Computed values

Formula, Symmetry, Functional, Result
AlAuAg2F6, C2/m, r²SCAN+SOC, intrinsic Seebeck coefficient at 900 K -743 uV/K
Al2ZnSeS3, P1, DFT-r2SCAN, mean longitudinal optical phonon energy 45 meV